Simulation summary

formula; space group; system; method; remark; formation energy [eV/atom]
Ti4NbN5; R-3m; -; SevenNet-0 (machine-learned potential); -; -1.63
NbWSe4; C2/m; sheet, 1 layer; r²SCAN; doubtful: it includes the strain energy of another functional's geometry; -0.74
Mo3SSe5; #8; freestanding sheet, 1-layer slab; PBE+D3(BJ); -; -0.63
ordered Cd0.25Hg0.75Te; #215; -; r²SCAN; -; -0.29